With LDA on r2SCAN+rVV10 geometries, we obtain for a slab model of the orthorhombic Pca21 Hf0.5Zr0.5O2 (111) surface (free-standing, 6 cation layers) (polar axis c, Hf and Zr in alternate planes, 1×2 cell, with 2 × (OH⁻ added on the positive face and H⁺ added on the negative face), doped with 1 Si for Hf per 91 Å² cell, dopants in the outermost cation layer at the polarization's negative face) (remark: not checked against measurements) an energy to dissolve Si, consuming low cristobalite and producing monoclinic HfO2 of 0.656 eV per Si.